Computed values

r²SCAN run on Cu4Pt3(100) (C2/m), slab thickness = 5.2 Å finished: density of electronic states g(E) within roughly 0.2 eV on either side of the Fermi level = 0.681 states/eV per atom
GAM run on Pt4Cu5 (I4/mmm), (001) surface, 3.8 Å film finished: density of electronic states g(E) within roughly 0.2 eV on either side of the Fermi level = 0.831 states/eV per atom
TM run on PPtS(001) (P213), slab thickness = 5.8 Å finished: density of electronic states g(E) within roughly 0.2 eV on either side of the Fermi level = 0.401 states/eV per atom
optB88-vdW run on MoPt2 (Immm) finished: density of electronic states g(E) within roughly 0.2 eV on either side of the Fermi level = 0.639 states/eV per atom, average electron speed at the Fermi level = 5.155 10⁵ m/s
r2SCAN+rVV10 run on Al5Ni4Ti (P4/mmm) finished: density of electronic states g(E) within roughly 0.2 eV on either side of the Fermi level = 0.471 states/eV per atom
r²SCAN run on IrPt8(001) (I4/mmm), slab thickness = 5.8 Å finished: density of electronic states g(E) within roughly 0.2 eV on either side of the Fermi level = 1.545 states/eV per atom
HSE12s run on AgAu2SrZn2 (P-3m1) finished: density of electronic states g(E) within roughly 0.2 eV on either side of the Fermi level = 0.362 states/eV per atom
HSE run on TiNb2 (I4/mmm) finished: density of electronic states g(E) within roughly 0.2 eV on either side of the Fermi level = 1.466 states/eV per atom, average electron speed at the Fermi level = 3.807 10⁵ m/s
DFT-LDA run on LaPt2ZnSi (P4/nmm), (100) surface, 8.4 Å film finished: density of electronic states g(E) within roughly 0.2 eV on either side of the Fermi level = 0.643 states/eV per atom
HSE run on Al3RhSc3Sn2(10-10) (P-62m), slab thickness = 6.0 Å finished: density of electronic states g(E) within roughly 0.2 eV on either side of the Fermi level = 0.441 states/eV per atom
HSE run on Cr2O8Sr3(100) (C2), slab thickness = 12.9 Å (remark: doubtful: the run may have ended in a false, metastable or unconverged electronic or spin state) finished: density of electronic states g(E) within roughly 0.2 eV on either side of the Fermi level = 0.162 states/eV per atom, spin polarisation near the Fermi level = 100 %, largest single-site spin moment (m_max) = 1.313 Bohr magnetons
DFT-LDA run on AlFe2Mo(110) (Fm-3m), slab thickness = 10.2 Å (remark: not the ground state) finished: density of electronic states g(E) within roughly 0.2 eV on either side of the Fermi level = 0.841 states/eV per atom, largest single-site spin moment (m_max) = 0.000 Bohr magnetons
AM05 run on SScZr (P4/nmm) finished: density of electronic states g(E) within roughly 0.2 eV on either side of the Fermi level = 0.704 states/eV per atom
HSE run on O2Sb3Sr6, (101)-oriented slab, film thickness ~15 Å, plane indexed on the ordered lattice finished: density of electronic states g(E) within roughly 0.2 eV on either side of the Fermi level = 0.498 states/eV per atom
DFT-LDA run on NbSiY (I4/mmm) finished: density of electronic states g(E) within roughly 0.2 eV on either side of the Fermi level = 1.141 states/eV per atom
vdW-DF-C09 run on Ru5V3(100) (Pbam), slab thickness = 10.4 Å finished: density of electronic states g(E) within roughly 0.2 eV on either side of the Fermi level = 0.776 states/eV per atom
MVS run on C40 TaGe2 (P6422), (0001) surface, 11.2 Å film finished: density of electronic states g(E) within roughly 0.2 eV on either side of the Fermi level = 0.453 states/eV per atom
GGA-PBEsol run on C2CoSc, (100)-oriented slab, thickness ≈ 12 Å, Ni substituted for the outermost Co finished: density of electronic states g(E) within roughly 0.2 eV on either side of the Fermi level = 0.361 states/eV per atom
r2SCAN+SOC run on VTa2NbC4 (R-3m) finished: density of electronic states g(E) within roughly 0.2 eV on either side of the Fermi level = 0.371 states/eV per atom
optPBE-vdW run on TaVCrC2 (R3m) finished: density of electronic states g(E) within roughly 0.2 eV on either side of the Fermi level = 0.711 states/eV per atom
DFT-LDA run on N3Ta2W (P-6m2) finished: density of electronic states g(E) within roughly 0.2 eV on either side of the Fermi level = 0.370 states/eV per atom
HSE run on Ge2O6V(001) (C2/c), slab thickness = 7.8 Å (remark: doubtful: the run may have ended in a false, metastable or unconverged electronic or spin state) finished: density of electronic states g(E) within roughly 0.2 eV on either side of the Fermi level = 0.172 states/eV per atom, spin polarisation near the Fermi level = 100 %
r²SCAN run on Co2Ga4IrNi(11-20) (R-3m), slab thickness = 8.2 Å finished: density of electronic states g(E) within roughly 0.2 eV on either side of the Fermi level = 0.384 states/eV per atom, spin polarisation near the Fermi level = -9.11 %, largest single-site spin moment (m_max) = 1.501 Bohr magnetons
r2SCAN+rVV10 run on In2Mg4N(110) (I41/amd), slab thickness = 6.2 Å finished: density of electronic states g(E) within roughly 0.2 eV on either side of the Fermi level = 0.435 states/eV per atom
r²SCAN run on MgLaNiAl, (110) film, about 8 Å thick (on the ordered crystal's own axes), with In for the outermost Al finished: density of electronic states g(E) within roughly 0.2 eV on either side of the Fermi level = 0.761 states/eV per atom
r²SCAN run on Ga4InPSb4 (R3m) finished: density of electronic states g(E) within roughly 0.2 eV on either side of the Fermi level = 0.045 states/eV per atom
TASK run on Au4Ni(101) (I4/m), slab thickness = 10.0 Å finished: density of electronic states g(E) within roughly 0.2 eV on either side of the Fermi level = 0.525 states/eV per atom
HSEsol run on HfIrNb2O8(010) (Cmmm), slab thickness = 10.2 Å (remark: doubtful: the run may have ended in a false, metastable or unconverged electronic or spin state) finished: density of electronic states g(E) within roughly 0.2 eV on either side of the Fermi level = 0.156 states/eV per atom
HISS run on IrMn5(10-10) (P-62m), slab thickness = 15.1 Å finished: density of electronic states g(E) within roughly 0.2 eV on either side of the Fermi level = 0.461 states/eV per atom
r²SCAN run on C2P2Ti3V (P3m1) finished: density of electronic states g(E) within roughly 0.2 eV on either side of the Fermi level = 0.458 states/eV per atom
HSE run on CoPdTiZr(110) (P4mm), slab thickness = 8.3 Å finished: density of electronic states g(E) within roughly 0.2 eV on either side of the Fermi level = 0.586 states/eV per atom
HISS run on Ge2Ni3Sr(10-10) (P63/mmc), slab thickness = 6.9 Å finished: density of electronic states g(E) within roughly 0.2 eV on either side of the Fermi level = 0.491 states/eV per atom